With DFT-HSE06, we obtain for the Zn-Cd pair (Zn<sub>Ga</sub>–Cd<sub>Ga</sub>) in gallium mononitride (in its lowest form at each charge) (remark: the pair may not be bound; not checked against measurements) a P<sub>min</sub> (q = -2, E<sub>F</sub> at VBM), lowest principal value of the elastic dipole tensor P<sub>ij</sub> (P > 0 for expansion) of 12.5 eV, a middle principal elastic dipole moment at charge -2, Fermi level at VBM (sign convention: positive expands the crystal) of 12.7 eV and a maximum principal elastic dipole, charge -2, E<sub>F</sub> − E<sub>VBM</sub> = 0 (positive for expansion) of 16.4 eV.
With DD-r2SCAN, we obtain for the H-Al pair (H<sub>i</sub>–Al<sub>Si</sub>) in sinoite (disilicon dinitride oxide) (in its lowest form at each charge) (remark: the pair may not be bound; not checked against measurements) a P<sub>min</sub> (q = -2, E<sub>F</sub> at VBM), lowest principal value of the elastic dipole tensor P<sub>ij</sub> (P > 0 for expansion) of 3.9 eV, a middle principal elastic dipole moment at charge -2, Fermi level at VBM (sign convention: positive expands the crystal) of 16.0 eV and a maximum principal elastic dipole, charge -2, E<sub>F</sub> − E<sub>VBM</sub> = 0 (positive for expansion) of 18.0 eV.
With DD-r2SCAN, we obtain for the Mg-Al pair (Mg<sub>Ga</sub>–Al<sub>Ga</sub>) in beta-gallium sesquioxide (C2/m) (in its lowest form at each charge) (remark: the supercell may bias an open shell's anisotropy; not checked against measurements) a lowest eigenvalue of the elastic dipole tensor in charge state 0 (positive for lattice expansion) of -0.1 eV, a P<sub>2</sub> (q = 0), elastic dipole tensor eigenvalue with P<sub>1</sub> ≤ P<sub>2</sub> ≤ P<sub>3</sub> (positive for expansion) of 1.3 eV and a maximum eigenvalue of the elastic dipole tensor P<sub>ij</sub> for q = 0 (positive = expansive) of 1.9 eV.
Calculations on Cu on Zn's site next to In on Zn's site in wurtzite ZnO (P63mc) (in its lowest form at each charge) with HSEsol (remark: not checked against measurements) yield a P<sub>min</sub> (q = +1, E<sub>F</sub> at VBM), lowest principal value of the elastic dipole tensor P<sub>ij</sub> (P > 0 for expansion) of 5.1 eV, a middle principal elastic dipole moment at charge +1, Fermi level at VBM (sign convention: positive expands the crystal) of 8.0 eV and a maximum principal elastic dipole, charge +1, E<sub>F</sub> − E<sub>VBM</sub> = 0 (positive for expansion) of 10.3 eV.
With DD-r2SCAN, we obtain for the Hf-Ca pair (Hf<sub>Al</sub>–Ca<sub>La</sub>) in rhombohedral perovskite lanthanum aluminium oxide (in its lowest form at each charge) (remark: rough, as the host's stress is far from linear; the supercell may bias an open shell's anisotropy; not checked against measurements) a P<sub>min</sub> (q = +1, E<sub>F</sub> at VBM), lowest principal value of the elastic dipole tensor P<sub>ij</sub> (P > 0 for expansion) of 14.9 eV, a middle principal elastic dipole moment at charge +1, Fermi level at VBM (sign convention: positive expands the crystal) of 18.0 eV and a maximum principal elastic dipole, charge +1, E<sub>F</sub> − E<sub>VBM</sub> = 0 (positive for expansion) of 22.2 eV.
Calculations on S on O's site next to S on O's site in monoclinic HfO2 (P21/c) (in its lowest form at each charge) with DFT-HSE06 (remark: not checked against measurements) yield a P<sub>min</sub> (q = +2, E<sub>F</sub> at VBM), lowest principal value of the elastic dipole tensor P<sub>ij</sub> (P > 0 for expansion) of 3.8 eV, a middle principal elastic dipole moment at charge +2, Fermi level at VBM (sign convention: positive expands the crystal) of 14.1 eV and a maximum principal elastic dipole, charge +2, E<sub>F</sub> − E<sub>VBM</sub> = 0 (positive for expansion) of 33.4 eV.
With DFT-HSE06, we obtain for the Zr-Ti pair (Zr<sub>Al</sub>–Ti<sub>Al</sub>) in aluminium nitride (in its lowest form at each charge) (remark: not checked against measurements) a P<sub>min</sub> (q = +1, E<sub>F</sub> at VBM), lowest principal value of the elastic dipole tensor P<sub>ij</sub> (P > 0 for expansion) of 13.1 eV, a middle principal elastic dipole moment at charge +1, Fermi level at VBM (sign convention: positive expands the crystal) of 17.5 eV and a maximum principal elastic dipole, charge +1, E<sub>F</sub> − E<sub>VBM</sub> = 0 (positive for expansion) of 19.1 eV.
Calculations on the S-As pair (S<sub>O</sub>–As<sub>Si</sub>) in alpha-quartz silicon(IV) oxide (in its lowest form at each charge) with DFT-r2SCAN (remark: the supercell may bias an open shell's anisotropy; not checked against measurements) yield a lowest eigenvalue of the elastic dipole tensor in charge state 0 (positive for lattice expansion) of 2.8 eV, a P<sub>2</sub> (q = 0), elastic dipole tensor eigenvalue with P<sub>1</sub> ≤ P<sub>2</sub> ≤ P<sub>3</sub> (positive for expansion) of 7.1 eV and a maximum eigenvalue of the elastic dipole tensor P<sub>ij</sub> for q = 0 (positive = expansive) of 11.2 eV.